Calculations on a (001)-oriented Pd surface (Fm-3m) (17.7 Å film) with PBEsol yield a density of electronic states g(E) within roughly 0.2 eV on either side of the Fermi level of 2.276 states/eV per atom.
With r2SCAN, we obtain for Mo3GeSi5 (Fmm2) a density of electronic states g(E) within roughly 0.4 eV on either side of the Fermi level of 0.103 states/eV per atom.